{"formula": "TlPaF6", "sg": "R-3m", "xc": "r2SCAN", "average atomic basin volume of thallium from Bader analysis [Å³]": 29.7, "average atomic basin volume of protactinium from Bader analysis [Å³]": 15.9, "average atomic basin volume of fluorine from Bader analysis [Å³]": 17.3}
{"formula": "Ti3MnCo4", "sg": "R-3m", "xc": "r2SCAN", "Ti 3d PDOS at EF (states/eV/Ti atom)": 0.53, "Mn 3d PDOS at EF (states/eV/Mn atom)": 0.23, "Co 3d PDOS at EF (states/eV/Co atom)": 0.13}